Computed values

hexagonal LiPd(10-10)/cubic potassium magnesium hydride (110) junction | r2SCAN+rVV10 | shortest film–substrate distance: 1.74 angstrom | interface dipole potential: 1.32 eV
palladium silicide/InGaP2(110) contact | r2SCAN meta-GGA | γ_int: 0.917 J m-2
hexagonal cadmium sulfide (11-20)/cubic scandium oxide (100) interface | r2SCAN+rVV10 with HSE06 band edges | ΔEv (CdS relative to Sc2O3): 1.16 eV | ΔEc (CdS relative to Sc2O3): -2.33 eV
vanadium digermanide/germanium(110) contact | r2SCAN meta-GGA | γ_int: 0.906 J m-2
tetragonal barium titanate (100)/rhombohedral NaTmS2(10-14) junction | r2SCAN+rVV10 | work of separation: 1.76 J m-2 | shortest film–substrate distance: 2.36 angstrom | interface dipole potential: -0.124 eV
titanium(10-11)/1L gallium telluride junction | r2SCAN+rVV10 with HSE06 band edges (remark: the sheet didn't stay whole; this method failed a lab check: a barrier's change between two contacts, against spectra) | electron Schottky barrier: 0.978 eV | hole Schottky barrier: 1.14 eV
cubic magnesium aluminate (100)/tetragonal Ga2AsP(100) [zincblende (110)] interface, coincidence cell 3 | r2SCAN+rVV10 with HSE06 band edges | ΔEv (MgAl2O4 relative to Ga2AsP): -3.04 eV | ΔEc (MgAl2O4 relative to Ga2AsP): 2.47 eV
orthorhombic AlGaN2(010) [wurtzite (10-10)]/monoclinic scandium niobate (010) interface | r2SCAN+rVV10 with HSE06 band edges | ΔEv (AlGaN2 relative to ScNbO4): 1.70 eV | ΔEc (AlGaN2 relative to ScNbO4): 0.953 eV
orthorhombic calcium bromide (100)/monoclinic strontium germanate (10-1) interface | r2SCAN+rVV10 with HSE06 band edges | ΔEv (CaBr2 relative to SrGeO3): 0.563 eV | ΔEc (CaBr2 relative to SrGeO3): 1.18 eV
Dy on In2AsP(110) | r2SCAN with HSE06 band edges (remark: this method failed a lab check: a barrier's change between two contacts on one III–V crystal; this method failed a lab check: a barrier's change between two nitrides or other such compounds on Si or Ge; 4f levels left out) | electron Schottky barrier: -0.188 eV | hole Schottky barrier: 0.939 eV
tetragonal Sm2O2Te(102)/cubic zinc sulfide (100) junction | r2SCAN+rVV10 | work of separation: 0.970 J m-2 | shortest film–substrate distance: 1.96 angstrom | interface dipole potential: -1.29 eV
cubic calcium telluride (100)/cubic indium antimonide (110) interface | r2SCAN+rVV10 with HSE06 band edges | ΔEv (CaTe relative to InSb): -0.814 eV | ΔEc (CaTe relative to InSb): 1.12 eV
cubic strontium fluoride (111)/orthorhombic calcium sulfate (100) interface | r2SCAN+rVV10 with HSE06 band edges | ΔEv (SrF2 relative to CaSO4): -0.621 eV | ΔEc (SrF2 relative to CaSO4): 0.232 eV
Fm-3m Pt(111) on Fd-3m SrPd2(111) | r2SCAN+rVV10 | work of separation: 2.92 J m-2 | shortest film–substrate distance: 2.72 angstrom | contact potential: 2.97 eV
cubic aluminum phosphide (110)/rhombohedral sodium bismuthate (0001) interface | r2SCAN+rVV10 with HSE06 band edges | ΔEv (AlP relative to NaBiO3): 1.03 eV | ΔEc (AlP relative to NaBiO3): 0.665 eV
zinc oxide/Mg0.3125Zn0.6875O interface (substrate: ZnO(0001)) | HSE06+SOC (remark: this method failed a lab check: barrier for holes) | ΔEv (ZnO relative to Mg0.3125Zn0.6875O): 0.281 eV
tetragonal tin(110)/orthorhombic hafnium monosilicide (110) junction, coincidence cell 4 | r2SCAN+rVV10 | work of separation: 1.78 J m-2 | shortest film–substrate distance: 2.70 angstrom | contact potential: 0.686 eV
rhombohedral RbDyS2(11-20)/hexagonal molybdenum ditelluride (0001) junction, coincidence cell 2 | r2SCAN+rVV10 | work of separation: 0.307 J m-2 | shortest film–substrate distance: 3.54 angstrom | interface dipole potential: -0.432 eV
monolayer SnSe on Mg(0001) | r2SCAN+rVV10 | work per unit area to rigidly separate the interface: 0.651 J m-2 | out-of-plane spacing between the 2D layer and the electrode: 2.83 angstrom | contact work function: 3.89 eV | sheet-induced vacuum level shift: 0.107 eV
hexagonal rhenium(0001)/orthorhombic palladium tetrafluoride (100) junction | r2SCAN+rVV10 (remark: this method failed a lab check: work of separation) | work of separation: 3.79 J m-2
cubic magnesium silicide (111)/orthorhombic ZrGeTe4(010) interface | r2SCAN+rVV10 with HSE06 band edges | ΔEv (Mg2Si relative to ZrGeTe4): 0.188 eV | ΔEc (Mg2Si relative to ZrGeTe4): 0.0878 eV
cubic aluminum(100)/hexagonal zirconium monotelluride (10-11) junction | r2SCAN+rVV10 | shortest film–substrate distance: 2.76 angstrom | contact potential: 1.06 eV
In0.375Ga0.625As0.9375Sb0.0625/AlAs0.6875Sb0.3125 interface (substrate: InAs0.6875P0.3125(110)) | HSE06+SOC | ΔEc (AlAs0.6875Sb0.3125 relative to In0.375Ga0.625As0.9375Sb0.0625): 1.11 eV | ΔEv (In0.375Ga0.625As0.9375Sb0.0625 relative to AlAs0.6875Sb0.3125): 0.189 eV | calculated band gap Eg of In0.375Ga0.625As0.9375Sb0.0625: 0.131 eV | calculated band gap Eg of AlAs0.6875Sb0.3125: 1.43 eV
cubic sodium(111)/hexagonal niobium diselenide (0001) junction, coincidence cell 2 | r2SCAN+rVV10 | work of separation: 1.58 J m-2 | shortest film–substrate distance: 2.85 angstrom | contact potential: -3.09 eV
tetragonal zirconia-type zirconia(101) covered by iron(110) | r2SCAN+rVV10 | vertical distance across the interface: 1.51 angstrom
tetragonal magnesium germanium phosphide (110) with a rhombohedral arsenic(0001) overlayer | r2SCAN+rVV10 with HSE06 band edges (remark: this method failed a lab check: a barrier's change between two metals on one substrate) | electron Schottky barrier: 0.685 eV | hole Schottky barrier: 1.40 eV
orthorhombic Na3AgO2(011)/tetragonal copper indium sulfide (101) junction | r2SCAN+rVV10 | work of separation: 1.51 J m-2 | shortest film–substrate distance: 2.07 angstrom | interface dipole potential: -2.59 eV
bilayer WAg2Se4 | r2SCAN+rVV10 (remark: this method failed a lab check: work of separation) | work of separation: 0.296 J m-2
tetragonal Zr3GeO8 (I-42m) | r2SCAN+rVV10 | r2SCAN+rVV10 work of adhesion Wad with Al(111): 1.59 J m-2 | wetting ratio Wad/2γ with Al(111) (r²SCAN+rVV10): 0.725
hafnium disilicide/indium phosphide (001) contact | r2SCAN with HSE06 band edges (remark: this method failed a lab check: a barrier's change between two contacts on one III–V crystal; this method failed a lab check: a barrier's change between two nitrides or other such compounds on Si or Ge) | electron Schottky barrier: 0.377 eV | hole Schottky barrier: 0.959 eV
hexagonal ZrNi3(10-10)/cubic titanium carbide (100) junction, coincidence cell 2 | r2SCAN+rVV10 | work of separation: 3.33 J m-2 | shortest film–substrate distance: 1.98 angstrom | contact potential: 0.167 eV
Pm-3m HoMg(100) on I-42d AgAlTe2(101) | r2SCAN+rVV10 (remark: this method failed a lab check: work of separation) | work of separation: 2.11 J m-2